Relaxed structures from a DFT study of the etch step (*Si)2(*SiI)SiI + I(g) → Si-I-Si, with the radical bridging the two atoms whose bond has parted (I• breaking the Si-Si back bond) on Si(100)-(2×1), with one I on each dimer atom

They can include metastable forms and reference structures, such as a clean host or a free molecule. Learned potentials proposed many of the starting structures, and made any amorphous part.

A slab (H16I9Si56, net moment 1 μB), relaxed in r2SCAN+rVV10 with the first 32 atoms held:
81
Lattice="10.8715 0 0 0 10.8715 0 0 0 27.5" pbc="T T F"
H 0.806 0.806 6.005
H 6.239 0.804 6
H 1.912 1.912 6.005
H 7.35 1.914 6
H 3.524 3.524 6.005
H 8.957 3.522 6
H 4.63 4.63 6.005
H 10.068 4.632 6
H 0.804 6.239 6
H 6.242 6.242 6.005
H 7.348 7.348 6.005
H 1.914 7.35 6
H 3.522 8.957 6
H 8.959 8.959 6.005
H 4.632 10.068 6
H 10.066 10.066 6.005
Si 0 0 6.928
Si 5.436 0 6.928
Si 2.718 2.718 6.928
Si 8.154 2.718 6.928
Si 0 5.436 6.928
Si 5.436 5.436 6.928
Si 2.718 8.154 6.928
Si 8.154 8.154 6.928
Si 4.077 1.359 8.287
Si 9.513 1.359 8.287
Si 1.359 4.077 8.287
Si 6.795 4.077 8.287
Si 4.077 6.795 8.287
Si 9.513 6.795 8.287
Si 1.359 9.513 8.287
Si 6.795 9.513 8.287
Si 8.131 0.022 9.633
Si 8.175 5.415 9.634
Si 2.696 5.458 9.633
Si 2.74 10.849 9.634
Si 5.459 2.694 9.653
Si 10.848 2.741 9.652
Si 0.023 8.131 9.654
Si 5.413 8.176 9.653
Si 1.367 1.35 10.918
Si 4.07 4.087 10.917
Si 6.803 6.787 10.922
Si 9.501 9.521 10.92
Si 6.805 1.344 11.081
Si 9.501 4.088 11.08
Si 1.373 6.784 11.082
Si 4.066 9.524 11.082
Si 10.87 0.001 12.239
Si 2.72 2.716 12.233
Si 5.434 5.436 12.24
Si 8.153 8.154 12.242
Si 8.151 2.718 12.476
Si 0 5.438 12.477
Si 2.722 8.154 12.484
Si 5.437 10.866 12.485
Si 9.599 1.316 13.723
Si 4.038 1.46 13.721
Si 1.411 3.99 13.715
Si 6.698 4.115 13.719
Si 4.178 6.755 13.73
Si 9.472 6.89 13.723
Si 6.838 9.412 13.734
Si 1.258 9.553 13.723
Si 2.274 0.446 14.856
Si 3.174 4.987 14.866
Si 7.717 5.869 14.861
Si 8.606 10.418 14.87
Si 0.567 2.159 14.966
Si 4.873 3.284 14.997
Si 6.016 7.571 15.003
Si 10.307 8.716 15.001
I 8.636 4.978 16.947
I 3.209 10.379 16.915
I 7.729 0.441 16.969
I 2.249 5.805 16.97
I 5.084 3.07 17.435
I 5.804 7.753 17.446
I 10.527 8.498 17.438
I 0.433 2.262 17.476
I 10.814 4.154 19.944

A slab (H16I9Si56, net moment 1 μB), relaxed in r2SCAN+rVV10 with the first 32 atoms held:
81
Lattice="10.8715 0 0 0 10.8715 0 0 0 27.5" pbc="T T F"
H 0.806 0.806 6.005
H 6.239 0.804 6
H 1.912 1.912 6.005
H 7.35 1.914 6
H 3.524 3.524 6.005
H 8.957 3.522 6
H 4.63 4.63 6.005
H 10.068 4.632 6
H 0.804 6.239 6
H 6.242 6.242 6.005
H 7.348 7.348 6.005
H 1.914 7.35 6
H 3.522 8.957 6
H 8.959 8.959 6.005
H 4.632 10.068 6
H 10.066 10.066 6.005
Si 0 0 6.928
Si 5.436 0 6.928
Si 2.718 2.718 6.928
Si 8.154 2.718 6.928
Si 0 5.436 6.928
Si 5.436 5.436 6.928
Si 2.718 8.154 6.928
Si 8.154 8.154 6.928
Si 4.077 1.359 8.287
Si 9.513 1.359 8.287
Si 1.359 4.077 8.287
Si 6.795 4.077 8.287
Si 4.077 6.795 8.287
Si 9.513 6.795 8.287
Si 1.359 9.513 8.287
Si 6.795 9.513 8.287
Si 8.133 0.021 9.634
Si 8.175 5.414 9.634
Si 2.696 5.458 9.633
Si 2.74 10.85 9.635
Si 5.459 2.695 9.652
Si 10.849 2.741 9.653
Si 0.024 8.13 9.652
Si 5.411 8.178 9.653
Si 1.368 1.352 10.922
Si 4.069 4.085 10.917
Si 6.804 6.789 10.92
Si 9.507 9.521 10.92
Si 6.805 1.346 11.079
Si 9.501 4.089 11.081
Si 1.371 6.783 11.082
Si 4.064 9.523 11.083
Si 2.718 2.723 12.24
Si 5.431 5.439 12.237
Si 8.155 8.156 12.24
Si 0.003 10.87 12.241
Si 8.153 2.714 12.477
Si 0.001 5.435 12.481
Si 2.717 8.152 12.484
Si 5.437 10.87 12.48
Si 9.607 1.315 13.721
Si 4.034 1.452 13.721
Si 1.396 3.978 13.727
Si 6.702 4.122 13.715
Si 4.171 6.749 13.729
Si 9.472 6.892 13.723
Si 6.835 9.415 13.726
Si 1.265 9.553 13.729
Si 2.266 0.453 14.865
Si 3.159 4.986 14.872
Si 7.702 5.888 14.858
Si 8.602 10.421 14.861
Si 0.557 2.15 14.996
Si 4.865 3.288 14.981
Si 6 7.587 15
Si 10.305 8.721 14.998
I 8.613 4.988 16.943
I 7.713 0.446 16.959
I 2.3 5.853 16.986
I 3.192 10.511 16.974
I 0.382 2.364 17.431
I 5.794 7.793 17.438
I 10.538 8.522 17.435
I 5.19 3.147 17.469
I 3.412 2.857 20.068

A slab (H16I9Si56, net moment 1 μB), relaxed in r2SCAN+rVV10 with the first 32 atoms held:
81
Lattice="10.8715 0 0 0 10.8715 0 0 0 27.5" pbc="T T F"
H 0.806 0.806 6.005
H 6.239 0.804 6
H 1.912 1.912 6.005
H 7.35 1.914 6
H 3.524 3.524 6.005
H 8.957 3.522 6
H 4.63 4.63 6.005
H 10.068 4.632 6
H 0.804 6.239 6
H 6.242 6.242 6.005
H 7.348 7.348 6.005
H 1.914 7.35 6
H 3.522 8.957 6
H 8.959 8.959 6.005
H 4.632 10.068 6
H 10.066 10.066 6.005
Si 0 0 6.928
Si 5.436 0 6.928
Si 2.718 2.718 6.928
Si 8.154 2.718 6.928
Si 0 5.436 6.928
Si 5.436 5.436 6.928
Si 2.718 8.154 6.928
Si 8.154 8.154 6.928
Si 4.077 1.359 8.287
Si 9.513 1.359 8.287
Si 1.359 4.077 8.287
Si 6.795 4.077 8.287
Si 4.077 6.795 8.287
Si 9.513 6.795 8.287
Si 1.359 9.513 8.287
Si 6.795 9.513 8.287
Si 5.458 2.696 9.635
Si 10.849 2.74 9.633
Si 0.021 8.133 9.635
Si 5.414 8.176 9.633
Si 8.131 0.022 9.653
Si 8.176 5.412 9.654
Si 2.694 5.459 9.651
Si 2.742 10.848 9.653
Si 1.349 1.366 10.917
Si 4.085 4.07 10.918
Si 6.787 6.806 10.92
Si 9.52 9.505 10.923
Si 6.784 1.37 11.082
Si 9.524 4.063 11.082
Si 1.347 6.806 11.08
Si 4.092 9.502 11.081
Si 0 0.002 12.241
Si 2.719 2.715 12.233
Si 5.435 5.438 12.237
Si 8.153 8.154 12.243
Si 8.154 2.714 12.484
Si 10.87 5.436 12.478
Si 2.718 8.156 12.476
Si 5.441 10.87 12.485
Si 9.553 1.258 13.733
Si 3.977 1.398 13.719
Si 1.446 4.024 13.716
Si 6.755 4.178 13.719
Si 4.12 6.708 13.723
Si 9.419 6.835 13.723
Si 6.895 9.47 13.736
Si 1.321 9.609 13.719
Si 0.45 2.262 14.869
Si 4.991 3.163 14.852
Si 5.89 7.7 14.871
Si 10.439 8.591 14.862
Si 2.153 0.562 14.997
Si 3.278 4.869 14.966
Si 7.591 5.999 14.999
Si 8.736 10.291 15.004
I 5.931 2.226 16.911
I 10.506 3.176 16.981
I 0.459 7.673 16.952
I 5.001 8.567 16.976
I 2.371 0.347 17.434
I 7.801 5.771 17.435
I 8.555 10.502 17.448
I 3.17 4.996 17.475
I 1.292 5.51 19.95

A slab (H16I9Si56, net moment 1 μB), relaxed in r2SCAN+rVV10 with the first 32 atoms held:
81
Lattice="10.8715 0 0 0 10.8715 0 0 0 27.5" pbc="T T F"
H 0.806 0.806 6.006
H 6.239 0.804 6
H 1.912 1.912 6.006
H 7.35 1.914 6
H 3.524 3.524 6.006
H 8.957 3.522 6
H 4.63 4.63 6.006
H 10.068 4.632 6
H 0.804 6.239 6
H 6.242 6.242 6.006
H 7.348 7.348 6.006
H 1.914 7.35 6
H 3.522 8.957 6
H 8.959 8.959 6.006
H 4.632 10.068 6
H 10.066 10.066 6.006
Si 0 0 6.928
Si 5.436 0 6.928
Si 2.718 2.718 6.928
Si 8.154 2.718 6.928
Si 0 5.436 6.928
Si 5.436 5.436 6.928
Si 2.718 8.154 6.928
Si 8.154 8.154 6.928
Si 4.077 1.359 8.287
Si 9.513 1.359 8.287
Si 1.359 4.077 8.287
Si 6.795 4.077 8.287
Si 4.077 6.795 8.287
Si 9.513 6.795 8.287
Si 1.359 9.513 8.287
Si 6.795 9.513 8.287
Si 5.452 2.699 9.629
Si 10.847 2.74 9.644
Si 8.167 5.415 9.638
Si 0.038 8.125 9.629
Si 5.417 8.179 9.647
Si 8.137 0.025 9.654
Si 2.694 5.465 9.651
Si 2.734 10.842 9.657
Si 1.348 1.362 10.931
Si 4.084 4.077 10.912
Si 6.812 6.813 10.924
Si 9.556 9.513 10.903
Si 6.778 1.377 11.072
Si 9.492 4.07 11.071
Si 1.349 6.801 11.094
Si 4.073 9.493 11.099
Si 2.709 2.74 12.232
Si 5.454 5.432 12.22
Si 8.217 8.164 12.226
Si 0.009 10.86 12.27
Si 5.425 0.019 12.467
Si 8.133 2.721 12.489
Si 10.833 5.438 12.459
Si 2.714 8.135 12.528
Si 6.91 9.477 13.646
Si 9.504 1.235 13.728
Si 3.976 1.442 13.707
Si 1.351 3.993 13.668
Si 6.741 4.2 13.737
Si 4.174 6.673 13.719
Si 9.464 6.876 13.771
Si 1.339 9.611 13.788
Si 5.917 7.743 14.8
Si 0.4 2.205 14.85
Si 4.997 3.164 14.909
Si 2.185 0.619 14.99
Si 7.627 6.037 14.995
Si 10.428 8.689 14.973
Si 8.644 10.292 15.002
Si 3.707 5.107 15.471
I 1.342 5.484 16.154
I 4.627 8.985 16.499
I 6.289 2.218 16.743
I 10.276 2.535 17.079
I 8.397 5.863 17.326
I 0.462 8.643 17.289
I 2.733 0.893 17.405
I 8.071 10.188 17.414
I 4.581 5.482 17.802

A slab (H16I9Si56, net moment 1 μB), relaxed in r2SCAN+rVV10 with the first 32 atoms held:
81
Lattice="10.8715 0 0 0 10.8715 0 0 0 27.5" pbc="T T F"
H 0.806 0.806 6.005
H 6.239 0.804 6
H 1.912 1.912 6.005
H 7.35 1.914 6
H 3.524 3.524 6.005
H 8.957 3.522 6
H 4.63 4.63 6.005
H 10.068 4.632 6
H 0.804 6.239 6
H 6.242 6.242 6.005
H 7.348 7.348 6.005
H 1.914 7.35 6
H 3.522 8.957 6
H 8.959 8.959 6.005
H 4.632 10.068 6
H 10.066 10.066 6.005
Si 0 0 6.928
Si 5.436 0 6.928
Si 2.718 2.718 6.928
Si 8.154 2.718 6.928
Si 0 5.436 6.928
Si 5.436 5.436 6.928
Si 2.718 8.154 6.928
Si 8.154 8.154 6.928
Si 4.077 1.359 8.287
Si 9.513 1.359 8.287
Si 1.359 4.077 8.287
Si 6.795 4.077 8.287
Si 4.077 6.795 8.287
Si 9.513 6.795 8.287
Si 1.359 9.513 8.287
Si 6.795 9.513 8.287
Si 2.729 0.003 9.619
Si 5.457 2.7 9.633
Si 10.845 2.738 9.647
Si 2.693 5.458 9.647
Si 0.031 8.119 9.636
Si 5.422 8.17 9.636
Si 8.136 0.016 9.655
Si 8.167 5.416 9.673
Si 1.33 1.334 10.926
Si 4.053 4.049 10.916
Si 9.515 9.474 10.918
Si 6.763 6.795 10.971
Si 4.117 9.578 11.009
Si 6.797 1.383 11.072
Si 9.533 4.077 11.103
Si 1.365 6.799 11.089
Si 2.724 2.663 12.225
Si 5.378 5.392 12.276
Si 8.183 8.124 12.28
Si 10.846 10.83 12.258
Si 2.729 8.276 12.362
Si 5.472 0.007 12.473
Si 8.138 2.729 12.488
Si 0.057 5.398 12.515
Si 4.262 7.001 13.573
Si 9.517 1.235 13.716
Si 4.003 1.381 13.71
Si 1.483 3.919 13.725
Si 6.976 9.529 13.738
Si 6.71 4.165 13.751
Si 9.461 6.791 13.765
Si 1.315 9.58 13.753
Si 0.426 2.199 14.8
Si 5.007 3.088 14.944
Si 6.037 7.783 14.887
Si 10.416 8.562 14.946
Si 2.162 0.549 14.969
Si 7.599 5.96 14.996
Si 8.778 10.321 15.041
I 2.705 6.598 15.511
Si 2.96 3.955 15.712
I 6.073 1.816 16.732
I 10.495 3.26 16.863
I 5.385 8.594 17.099
I 10.816 7.666 17.235
I 2.361 0.138 17.38
I 7.541 5.447 17.403
I 8.768 10.687 17.491
I 3.238 4.229 18.254
